First-principles data

second transition state in the aqueous cleavage of the Ga-O bond of Ga(OH)2(H2O)-OIn(OH)2(H2O) (a cluster model of an oxide of In, Ga, Zn or Sn, such as IGZO or ITO) by H2O2 (keeping its O-O bond), 3 further explicit waters, etchant at 1 mol/L, a path on which the metal first binds the new group; at this point: Ga-O breaks; B3LYP-D4/C-PCM; interatomic distance r(Ga-O) for the bond to the departing group: 2.595 Å; imaginary frequency (absolute value): 67 cm⁻¹
otherwise H-covered Si(110), reaction SiF4(g) → SiF3* + F* (dissociative adsorption) at two bonded surface atoms (bare Si and bare Si), 1.25 nm² cell; r2SCAN+rVV10 (remark: its k-points omit Γ, so the gap may be too wide); calculated thin-slab E_g including surface states prior to reaction: 0.99 eV; calculated thin-slab E_g at the TS including surface states: 1.64 eV; calculated E_LUMO − E_HOMO of the thin slab with the products on the surface (surface states counted): 2.07 eV
amorphous mixed oxide of indium, gallium and zinc in the atomic proportions 10:1:1, O atom (of a hydroxyl; neighbours Zn at 2.12 Å (which has 4 O), In at 2.19 Å (5 O), In at 2.20 Å (6 O); H at 0.982 Å; 0.98 Å from the defect) at interstitial H (charge +1; as a hydroxyl; nearest metals In at 2.5 Å, In at 2.6 Å, Zn at 2.8 Å, In at 3.1 Å and Ga at 3.3 Å), broadening of 1 eV, energy axis shifted so the ZnO peak matches experiment; r2SCAN with half a core hole (remark: not checked against measurements; a learned potential made the glass); O K-edge absorption cross section at the 1st of 3 peaks: 0.95 Mb; oxygen K-edge photoabsorption cross section at peak 2 of 3: 1.24 Mb; σ_peak (O K-edge XAS, peak 3 of 3): 1.15 Mb
B-tantalum(V) oxide, substitutional nitrogen impurity at the oxygen site, 2-coordinate 8f site with Ta neighbors at d_mean = 1.92 Å, in the growth limit that most favors the defect, μ_N = -1.03 eV and μ_O = -3.55 eV taking the pure elements as zero; r2SCAN with HSE06 band edges (remark: an unsure finite-size correction; not checked against measurements); ΔE_f(q = +5) with the Fermi energy at the VBM: -6.99 eV
Si-rich hydrogenated amorphous silicon nitride (a-SiN:H, 13 at.% H, Si52N56H16 supercell), reaction Si-N + HF → Si-F + H-N of one molecule with one Si-N bond, at one 1.79 Å bond picked for a low product, with the attacked Si bonded to 3 N and 1 Si, and the leaving N to 3 Si at angles of 111° and 128° to the bond; r2SCAN+rVV10 (remark: this method missed its lab check on reaction energies; the glass is a bond-switching model); Δ_rG at 25 °C and gas partial pressures of 1 bar each: -1.34 eV; Δ_rG at 400 °C and gas partial pressures of 1 bar each: -0.72 eV; Δ_rG at 900 °C and gas partial pressures of 1 bar each: 0.07 eV
amorphous InGaZnO4, O atom (bonded to 3 In; 3.19 Å from the defect) at an O vacancy holding one H (charge -1; as H on metal; the missing O was bonded to 2 In and 1 Ga; nearest metals In at 1.9 Å, In at 2.5 Å, Ga at 3.1 Å, Ga at 3.7 Å and Ga at 3.8 Å); LAK on r2SCAN geometries (remark: such values missed their lab check; a learned potential made the glass; it may ionize in a larger cell; metals trap two of the electrons, and in HSE06 such forms are almost never as stable as charge +1; the sign means little, as η is near 1); ¹⁷O QCC (C_Q): -4.66 MHz
Mo atom inserted into amorphous Ta2O5, lowest-energy site per supercell, averaged over supercells; r2SCAN+rVV10 on r2SCAN geometries (remark: not checked against measurements; a learned potential made the glass); E(6+/5+) - E_VBM: 1.62 eV; E(5+/4+) - E_VBM: 2.14 eV; E(4+/3+) - E_VBM: 2.66 eV; E(3+/2+) - E_VBM: 2.70 eV; E(2+/1+) - E_VBM: 2.99 eV; E(1+/0) - E_VBM: 3.37 eV
Si32P4O74 model of phosphosilicate glass with one phosphorus atom per eight silicon atoms, reaction P=O + H2O → P(OH)-OH of one molecule with one P=O bond, at one 1.45 Å bond picked as typical, with the attacked P bonded to O at 1.45, O at 1.55, O at 1.55 and O at 1.59 Å, and the double bond's O to 1 P, in the product; r2SCAN+rVV10 (remark: the glass is a bond-switching model); q_Bader(attacked P): 3.78 e; Bader charge of the double-bond O: -1.42 e; Bader charge of the oxygen from the molecule: -1.39 e; QTAIM charge of the transferred H atom: 0.67 e